Computed values

| compound | case | theory | remark | result |
|---|---|---|---|---|
| Ga vacancy near the interface between Al₂O₃ and In₀.₅Ga₀.₅As(110) | In₀.₅Ga₀.₅As side of interface 1 (upper (110) face, against Al₂O₃), 5.0 Å deep, coordinated by 4 As | HISS | one site in one model; a metastable level in HSE06; not converged with the cell's size; the same calculation in HSE06 missed its lab check | transition level above valence band of In0.5Ga0.5As (-1/-2) 0.21 eV |
| an In vacancy near the interface of pseudomorphic In0.5Ga0.5As on InP(001) | 3.7 Å into the InP from interface 1, at a site bonded to 4 P | HISS | one site in one model; the defect moves or rebonds away from this site; the same calculation in HSE06 missed its lab check | transition level above valence band of In0.5Ga0.5As (+1/-3) 0.73 eV |